clean TiN(100) surface, Ti atom (bonded to 4 Cl, and to N of the surface) of intact adsorbed TiCl4, at a coverage of 0.86/nm²; r²SCAN ΔSCF on r²SCAN+rVV10 geometries (remark: its lab check passed, but had no case like this; its calibration, in a metal, may not carry over; less sure for a transition metal in a compound); core-level Ti 2p3/2 binding energy (from the Fermi level, calibrated to one measured line): 454.84 eV
bare C54-TiSi2(001), surface Ti atom (bonded to H and 8 Si, and to C and Al of the adsorbate; 0.1 Å above the adsorbate-free surface's top heavy atom) beside reacted AlMe2Cl (inserted into a surface bond), coverage 0.64 per nm²; PBEsol ΔSCF on r²SCAN+rVV10 geometries (remark: its lab check passed, but had no case like this; the thin slab distorts; the surface is metastable, as it has a lower form; its calibration, in a metal, may not carry over; other products may be lower); core-level Ti 2p3/2 binding energy (from the Fermi level, calibrated to one measured line): 453.99 eV